At the DFT (r2SCAN) level, tetragonal diruthenium trisilicide shows a mean force-constant self-term for Ru of 333 N/m and a mean force-constant self-term for Si of 185 N/m.

According to r2SCAN with spin–orbit coupling, conduction-band electrons in LaLuO3 (lanthanum lutetium oxide) [Pnma, orthorhombic] has a S at carrier concentration 1e+18 cm⁻³ and T = 900 K of -811 μV/K, a S at carrier concentration 1e+19 cm⁻³ and T = 900 K of -613 μV/K, a S at carrier concentration 1e+20 cm⁻³ and T = 900 K of -415 μV/K and a S at carrier concentration 1e+21 cm⁻³ and T = 900 K of -222 μV/K.

At the DFT (r2SCAN) level, Cs2Ba2C3O9 [I2_13, cubic] shows a formation energy per atom of -2.24 eV atom⁻¹.

According to HSE06 with spin–orbit coupling, p-type conduction in wurtzite-stannite HgCu2SiS4 has a S at carrier concentration 1e+18 cm⁻³ and T = 300 K of 545 μV/K, a S at carrier concentration 1e+19 cm⁻³ and T = 300 K of 351 μV/K, a S at carrier concentration 1e+20 cm⁻³ and T = 300 K of 182 μV/K and a S at carrier concentration 1e+21 cm⁻³ and T = 300 K of 68 μV/K.

At the r2SCAN+U level, MnCs3O3 [P-1, triclinic] shows a volume of 23.7 Å³ per atom.

According to r2SCAN with spin–orbit coupling, conduction-band electrons in CoGeS [P2_1/c, monoclinic] (remark: The undoped crystal's own electrons and holes change the coefficient by 10 μV/K or more up to 10¹⁹ per cm³ at 300 K, up to 10²⁰ at 600 K and up to 10²¹ at 900 K, and the second set's often at heavier doping and lower temperature too. Those values, of which some even have their sign reversed, hang on the gap, and on giving electrons and holes the same relaxation time. r2SCAN usually makes a gap too narrow. HSE06 gives these bands a gap of 0.39 eV) has a S at carrier concentration 1e+18 cm⁻³ and T = 900 K of 99 μV/K, a S at carrier concentration 1e+19 cm⁻³ and T = 900 K of 93 μV/K, a S at carrier concentration 1e+20 cm⁻³ and T = 900 K of 23 μV/K and a S at carrier concentration 1e+21 cm⁻³ and T = 900 K of -192 μV/K.

According to DFT (r2SCAN), Zn2MgS3 [Cmc2_1, orthorhombic] has a pressure coefficient dω/dp of the highest optical phonon of 8.7 cm-1/GPa, a Grüneisen parameter of the highest-frequency mode of 1.75, a lowest mode Grüneisen parameter γi, excluding modes below 50 cm-1 of -1.3 and a bulk modulus of 71 GPa.

According to DFT (r2SCAN), Gd2Ir2O7 (gadolinium iridate) [Fd-3m, cubic] (remark: without LO-TO splitting) has a highest Γ-point phonon frequency of 654 cm⁻¹.

At the DFT (r2SCAN) level, Mo2C (molybdenum hemicarbide) [P-31m, trigonal] shows a thermal expansion coefficient along the a axis at 300 K of 5.1 ×10⁻⁶ K⁻¹, a coefficient of linear thermal expansion (CLTE) parallel to b at 300 K of 5.1 ×10⁻⁶ K⁻¹ and a linear thermal expansion coefficient along the c axis at 300 K of 6.6 ×10⁻⁶ K⁻¹. Experiment gives Mo2C (hexagonal, P63/mmc) a linear thermal expansion coefficient of 4.1 10⁻⁶/K (in the basal plane, 298 K) and a linear thermal expansion coefficient of 7.5 10⁻⁶/K (along c, 298 K).

At the r2SCAN+rVV10 level, AuSe2O5 [C2/c, monoclinic] (calculated at 300 K) shows a 3rd-order/2nd-order force ratio in percent for thermal displacements with classical statistics of 16, a four-phonon share of heat-carrying phonon scattering in per cent of 8 and a percentage of lattice thermal conductivity from wave-like tunnelling of 8.

At the HSE06 with spin–orbit coupling level, p-type conduction in SnHfBa2O6 [Fm-3m, cubic] shows a maximum power factor divided by relaxation time at 300 K of 34 ×10¹⁰ W/(m K² s), a maximum power factor divided by relaxation time at 600 K of 60 ×10¹⁰ W/(m K² s) and a maximum power factor divided by relaxation time at 900 K of 75 ×10¹⁰ W/(m K² s).

According to DFT (r2SCAN), WO3 (tungstia) [P6_3cm, hexagonal] has a largest purely electronic Pockels coefficient rel of 5.38 pm/V.

At the HSE06 with spin–orbit coupling level, p-type conduction in C5H6BiCl4N [Cc, monoclinic] shows a S at carrier concentration 1e+18 cm⁻³ and T = 900 K of 726 μV/K, a S at carrier concentration 1e+19 cm⁻³ and T = 900 K of 527 μV/K, a S at carrier concentration 1e+20 cm⁻³ and T = 900 K of 330 μV/K and a S at carrier concentration 1e+21 cm⁻³ and T = 900 K of 137 μV/K.

According to r2SCAN+rVV10, Ba2HgS3 [Pnma] (at 300 K) has a phonon thermal conductivity of 1.4 W/(m K), an isotope-pure lattice thermal conductivity (LTC) of 1.4 W/(m K), a lattice thermal conductivity κL for 100 nm grains of 0.97 W/(m K), a phonon thermal diffusivity of 0.95 mm²/s, a CV per unit volume of 1.42 MJ/(m³ K) and a mode-heat-capacity-weighted average anharmonic linewidth as a percentage of frequency of 3.7.

At the DFT (r2SCAN) level, AlMgLiH6 [P321, trigonal] shows a Raman shift of the strongest line of 1121 cm⁻¹, an integrated intensity of the strongest Raman line as a percentage of the total of 24, a Raman scattering efficiency S of the strongest mode of 150 ×10⁻⁹ per cm per sr, a sum of the scattering efficiencies of all Raman lines of 650 ×10⁻⁹ per cm per sr and a Tr(ε∞)/3 of 3.75.

According to DFT (r2SCAN), RuPtSr2O6 [C2/m, monoclinic] (remark: without LO-TO splitting) has a highest Γ-point phonon frequency of 723 cm⁻¹.